First-principles data

When the reaction Hf* + 4 F* + 4 Ga(NMe2)3(g) → Hf vacancy + Hf(NMe2)4(g) + 4 GaF(NMe2)2(g) at a top Hf atom (originally bonded to 6 F; already out on the surface, 6.3 Å from its lattice site) on fluorinated (-111) surface of monoclinic HfO2 with 18.3 F atoms per nm² (on a reconstructed surface, cell area 1.31 nm²) is calculated with r²SCAN+rVV10 (remark: this method missed its lab check on which materials etch; the surface has many rebuilt forms, and lower ones may exist; the surface is metastable, as it has a lower form), the overall reaction energy, normalised to the number of atoms removed is 4.43 eV.